Crystal & System & Theory & Remark & Result \\
\hline
amorphous SiO2 with 4.1 OH/nm² & reaction [C4H7O2]* + Hf(NMe2)4 → NMe2* + [C4H7O2]Hf(NMe2)3 (Hf(NMe2)4 = tetrakis(dimethylamido)hafnium) at a full inhibitor layer of butanoic acid (bound by nPrCOOH + OH* → C4H7O2* + H2O; 3.4 per nm²), 1.45 nm² cell, gas at 10 Pa & transition-state theory on ωB97M-V//r2SCAN+rVV10 & not checked against measurements; an unconfirmed saddle; one patch of a glass that a learned potential made; the separated products may be too high; the slab has a lower form; with estimated vibrations & log10(net TOF / s⁻¹) at 150 °C, without competing reactions -11.1; log10(net TOF / s⁻¹) at 250 °C, without competing reactions -10.0; log10(net TOF / s⁻¹) at 350 °C, without competing reactions -9.2 \\
CaHfO3 crystallized in a perovskite lattice & (110) film at -2% biaxial strain, space group Pnma, pseudocubic axes a ≤ b, single domain at 0 K and fixed strain & GGA-PBEsol & not checked against measurements & static relative permittivity εr (lowest principal value) 24.4; intermediate principal value of the static permittivity tensor 25.5; static dielectric constant εs (largest principal component) 29.7 \\